Computed values

* Mg2NbN3 (C2/c): r2SCAN mean separation ⟨d⟩ between magnesium and its 5 closest neighbors 2.162 Å
* SrMg3ZnO5 (Cm): r2SCAN mean separation ⟨d⟩ between magnesium and its 5 closest neighbors 2.118 Å, mean separation ⟨d⟩ between zinc and its 5 closest neighbors 2.092 Å